Computed values

## beta-NaFeO2-type MgSiN2, -0.8% [001] uniaxial strain
mBJ results
conduction-band effective mass: 0.39 m_0

## Sr2AlNbO6 in Fm-3m, +0.75% biaxial strain in the (111) plane
r²SCAN results
remark: doubtful: the result may have an error that comes from the set-up or the analysis
conduction-band effective mass: 0.98 m_0

## monoclinic Zn4Pb3SiAs8 in C2, #5
HSE06 results
remark: doubtful: it includes the strain energy of another functional's geometry
E_f: -0.13 eV per atom

## tetragonal RbGaHf2O6 in P4/mmm, #123
HSE06 results
theoretical lowest direct bandgap: 3.514 eV